DFT results

Si3N4 layer on the (111) surface of silicon, N atom (bonded to 1 H at 1.01 Å and 2 Si at 1.69 to 1.73 Å; 3.2 Å from the defect's centre; 5.0 Å into the amorphous Si3N4 from the other interface) at an N vacancy (charge 0; spin moment 1 μB; 4.2 Å into the amorphous Si3N4 from the interface) in a stack | HSE (remark: one small model of the interface; atoms move off their sites) | net charge on N from ground-state IAO population analysis: -1.02 e